formula, symmetry, system, theory, remark, γ_surf [J/m^2]
AgScTe2O8, Cmmm, "(010) surface plane, thickness t = 10.7 Å", PBEsol, -, 0.27
CdCo2F6, P-31m, "(10-10) surface, 17.9 Å film", r²SCAN+rVV10, doubtful: it includes the strain energy of another functional's geometry, 0.99
Rb2PdH4, I4/mmm, "(100) surface, 12.0 Å film", r²SCAN, -, 0.23
AlGa3N2As2, Cm, "(010) surface plane, thickness t = 8.9 Å", r²SCAN+SOC, doubtful: it includes the strain energy of another functional's geometry, 0.02
Ge9C, R3m, "(11-20) surface plane, thickness t = 7.8 Å", LDA, doubtful: it includes the strain energy of another functional's geometry, 1.04
SnNb4C2P, P-6m2, "(11-20) surface plane, thickness t = 4.9 Å", r²SCAN, -, 2.23
ScAsTe, P4/nmm, "(100) surface plane, thickness t = 5.8 Å", r²SCAN, -, 0.98
Pb2CdSnTe4, R3m, "(11-20) surface, 11.2 Å film", r²SCAN, -, 0.29
Au5Sn2Sb2, C2/m, "(010) surface, 6.7 Å film", r²SCAN, "doubtful: the cells may differ in a second way, such as a distortion that only some of them made, so their differences needn't come from the stated change", 0.38
delta′-Ti2N, I41/amd, "(101) surface, 11.2 Å film", LDA, doubtful: it includes the strain energy of another functional's geometry, 2.82
GaAg2BS4, I-4, "(100) surface plane, thickness t = 11.0 Å", PBEsol, -, 0.73
Zr3Sr2O8, C2/m, "(110) surface plane, thickness t = 16.9 Å", MACE-MPA-0+D3(BJ) (machine-learned potential), -, 1.12